* Co in Fm-3m, (111) facet, d_slab = 6.0 Å: GGA-PBEsol ⟨dNN⟩ 2.423 Å, slab thickness d between the centres of the outermost atoms 3.936 Å, shortest nearest-neighbor distance 2.423 Å
* Hf₃PtCu₂Zn₃ in P-62m, (10-10) facet, d_slab = 11.8 Å: r²SCAN ⟨dNN⟩ 2.562 Å, slab thickness d between the centres of the outermost atoms 10.38 Å, shortest nearest-neighbor distance 2.466 Å
* Ba₂AuCu in Fm-3m, (110) facet, d_slab = 5.5 Å: r²SCAN ⟨dNN⟩ 3.116 Å, slab thickness d between the centres of the outermost atoms 3.088 Å, shortest nearest-neighbor distance 3.103 Å
* RhAg₂F₈ in C2/m, (100) facet, d_slab = 14.5 Å: GGA-PBEsol ⟨dNN⟩ 1.990 Å, slab thickness d between the centres of the outermost atoms 12.79 Å, shortest nearest-neighbor distance 1.835 Å